Q: What does r2SCAN give for Zn substituting for Cu in spinel GeCu2O4 in I4_1/amd (site fraction 1/8) (remark: not the ground state; doubtful: two programs disagree under PBEsol)?
A: The total magnetic moment per cell is 7 μ_B.

Task: estimate the PBEsol result for the (001) facet of KHSe3 in P-1 (18.9-Å-thick slab).
Answer: slab thickness between the outermost nuclei 17.89 Å and closest atom–atom distance 1.488 Å

Task: estimate the r2SCAN result for the (100) facet of Zr5GaSn2 in I4/mcm (11.1-Å-thick slab).
Answer: average nearest-neighbour interatomic distance 2.843 Å, slab thickness between the outermost nuclei 9.826 Å and closest atom–atom distance 2.761 Å

Task: estimate the HSE06 result for palladium(II) oxychloride in I4_1/amd.
Answer: average electron effective mass 1.30 m₀

Q: What does r2SCAN give for Ca2Zn3Al in P6_3/mmc?
A: The a-axis lattice constant is 5.614 Å and the cell length c is 8.742 Å.

Q: What does LDA give for a neutral Ga self-interstitial in InGa5P4As2 in C222 (24-atom supercell, referenced to the pure elements) (remark: doubtful: it includes the strain energy of another functional's geometry)?
A: The formation energy E_f is 2.89 eV.

Q: What does r²SCAN+rVV10 give for Zr2Au2In in P4_2/mnm?
A: The density of states within about 0.4 eV of the Fermi energy is 0.552 states/eV per atom.

Q: What does PBEsol give for Cd3SSeTe in Imm2?
A: The ΔH_f is -0.50 eV atom⁻¹.

Task: estimate the r²SCAN+SOC result for In4PSb3 in R3m.
Answer: density of states within about 0.4 eV of the Fermi energy 0.044 states/eV per atom

Task: estimate the HSE06 result for the (10-10) surface of InGeO3 in P-31m (18.5 Å film).
Answer: E_vac − E_VBM 6.22 eV

Q: What does PBEsol give for Ag substituting for Cu in LaNi4Cu in P-6m2 (1 in 6) (remark: doubtful: two programs disagree under PBEsol)?
A: The total magnetic moment per cell is 3.354 μ_B.

Task: estimate the PET-OMAD-S (machine-learned potential) result for Hf substituting for Zr in Zr3Ag3S8 in R-3m (site fraction 1/6).
Answer: substitution energy E_sub -0.03 eV